Simulation summary

r2SCAN gives the (110) surface of VSbO5 (C2/c, No. 15) (terminated by O (out of VO) over V (out of VO) and O, from the bulk band edges) an IP of 9.9 eV. HSE06 predicts that the (11-1) surface of Y2O2(O2) (C2/m, No. 12) (terminated by O over O and Y, from the bulk band edges) has an IP of 6.7 eV. r2SCAN predicts that the (101) surface of Ruddlesden–Popper NaPrTiO4 (terminated by O (out of TiO) over Ti (out of TiO) and 2 O, from the bulk band edges) (remark: 4f levels left out) has an IP of 5.5 eV. r2SCAN gives the (10-11) surface of Ba4HfRu3O12 (R-3m, No. 166) (terminated by a half layer of Hf over Ba, from the bulk band edges) an IP of 3.6 eV. r2SCAN+U gives the (110) surface of Rb2VO(P2O7) (P212121, No. 19) (terminated by O over RbO, from the bulk band edges) an IP of 5.3 eV. r2SCAN gives the (011) surface of K2PdS2 (Immm, No. 71) (terminated by K over S, from the bulk band edges) an IP of 3.5 eV. HSE06 gives the (10-1) surface of CuBS2 (P21) (ending in B over S, from the bulk band edges) an IP of 6.4 eV. HSE06 gives the (010) surface of La4O4Se2S (Amm2, No. 38) (terminated by S (out of La4O4Se2S) over La4O4S (out of La4O4Se2S) and La4O4Se2S, from the bulk band edges) an IP of 5.3 eV. r2SCAN+rVV10 gives the (010) surface of PbS (Cmcm) (ending in Pb over S, from the bulk band edges) an IP of 4.5 eV. In experiments on PbS (Fm-3m), the ionisation energy is 5 eV (photoemission threshold). HSE06 gives the (20-1) surface of niobium(IV) bromide (C2/m, No. 12) (terminated by 3 Br over Br, from the bulk band edges) an IP of 6.8 eV. r2SCAN predicts that the (11-20) surface of lead zirconate titanate 50/50 (R3m, No. 160) (terminated by O over a half layer of O and Pb2ZrTiO2, from the bulk band edges) has an IP of 5.0 eV. HSE06 predicts that the (010) surface of MgZn3S4 (Pm, No. 6) (terminated by Zn2S2 over MgZnS2, from the bulk band edges) has an IP of 7.0 eV. HSE06 predicts that the (011) surface of BaSnS3 (Pnma, No. 62) (terminated by S over Sn, from the bulk band edges) has an IP of 6.1 eV. r2SCAN predicts that the (101) surface of SrMn2As2 (I4/mmm, No. 139) (terminated by As over Mn, from the bulk band edges) has an IP of 4.6 eV. HSE06 predicts that the (11-24) surface of Sr2CuAgAs2 (P-6m2) (ending in Sr2CuAgAs2 over Sr2CuAgAs2, from the bulk band edges) has an IP of 3.2 eV. r2SCAN+rVV10 predicts that the (10-1) surface of Bi3ScSe6 (P21/m, No. 11) (terminated by Bi (out of BiSe) over Se (out of BiSe) and Se, from the bulk band edges) has an IP of 4.6 eV.